Computed values

MgBeZn₂Te₄ in Pm; r2SCAN; speed of sound (shear waves, polycrystal) 2.191 km/s; θD^el 239.2 K
CoNiAl₁₂ in P1̄; MEAM (force field); speed of sound (shear waves, polycrystal) 3.285 km/s; θD^el 440.7 K